compound  symmetry  functional  remark  result
vanadium(III) bromide  R-3  rev-vdW-DF2  not checked against measurements; open d shells are described poorly without a U  harmonic-phonon reaction free energy for formation from solid V and Br2 gas (200 °C, 1 bar) -0.826 eV atom⁻¹; harmonic-phonon reaction free energy for formation from solid V and Br2 gas (300 °C, 1 bar) -0.767 eV atom⁻¹; harmonic-phonon reaction free energy for formation from solid V and Br2 gas (400 °C, 1 bar) -0.709 eV atom⁻¹
TaF5  C2/m  rev-vdW-DF2  not checked against measurements; has imaginary modes  harmonic-phonon reaction free energy for formation from solid Ta and F2 gas (200 °C, 1 bar) -2.968 eV atom⁻¹; harmonic-phonon reaction free energy for formation from solid Ta and F2 gas (300 °C, 1 bar) -2.905 eV atom⁻¹; harmonic-phonon reaction free energy for formation from solid Ta and F2 gas (400 °C, 1 bar) -2.842 eV atom⁻¹
zinc bromide  I4_1/acd  r2SCAN+rVV10//rev-vdW-DF2  not checked against measurements  harmonic-phonon reaction free energy for formation from solid Zn and Br2 gas (200 °C, 1 bar) -0.957 eV atom⁻¹; harmonic-phonon reaction free energy for formation from solid Zn and Br2 gas (300 °C, 1 bar) -0.906 eV atom⁻¹; harmonic-phonon reaction free energy for formation from solid Zn and Br2 gas (400 °C, 1 bar) -0.856 eV atom⁻¹
copper(I) nitride  Pm-3m  RPBE//rev-vdW-DF2  not checked against measurements  harmonic-phonon reaction free energy for formation from solid Cu and N2 gas (200 °C, 1 bar) 0.429 eV atom⁻¹; harmonic-phonon reaction free energy for formation from solid Cu and N2 gas (300 °C, 1 bar) 0.447 eV atom⁻¹; harmonic-phonon reaction free energy for formation from solid Cu and N2 gas (400 °C, 1 bar) 0.464 eV atom⁻¹